DFT-r2SCAN predicts that Ga substituting for Hf at the I2 intrinsic stacking fault on (0001) in Hf (hafnium) [P6_3/mmc] (remark: this method missed its lab check) has a Δγ per 1% of sites (dilute random solution estimate) of -19.5 mJ/m². r2SCAN (VASP) gives Cu solute atom at an Ag lattice site, coherent TB on (111), in Ag (elemental silver) [Fm-3m] (remark: this method missed its lab check; no larger than its uncertainty) a Δγ per 1% of sites (dilute random solution estimate) of -0.1 mJ/m².